SnMoTe<sub>4</sub> (space group P-6m2, hexagonal), neutral interstitial Sn (Sn<sub>i</sub>), 24-atom cell, μ<sub>i</sub> = μ<sub>i</sub>(pure element) by rVV10 (remark: doubtful) -> formation energy 0.40 eV
Al<sub>4</sub>CN<sub>2</sub>O (space group I-42m, tetragonal), neutral O-site vacancy (V<sub>O</sub>), 40-atom cell, μ<sub>i</sub> = μ<sub>i</sub>(pure element) by HSE06 (remark: doubtful: it includes the strain energy of another functional's geometry) -> formation energy 6.59 eV
Mn<sub>2</sub>SCl<sub>2</sub> (space group C2/m, monoclinic), neutral S antisite on the Cl site (S<sub>Cl</sub>), 30-atom cell, μ<sub>i</sub> = μ<sub>i</sub>(pure element) by HSE06 (remark: doubtful: it includes the strain energy of another functional's geometry) -> formation energy 2.29 eV
filled skutterudite ThFe<sub>4</sub>P<sub>12</sub>, neutral Fe-site vacancy (V<sub>Fe</sub>), 34-atom cell, μ<sub>i</sub> = μ<sub>i</sub>(pure element) by HSE06 (remark: doubtful: it includes the strain energy of another functional's geometry) -> formation energy 4.82 eV